First-principles data

Within r²SCAN+D3(BJ), GaIn3Se3Te (Cm, #8) (remark: doubtful: it includes the strain energy of another functional's geometry) is found to have an energy per atom referenced to the Pm-ordered phase with 39% unlike pairs of 3.900 meV atom⁻¹.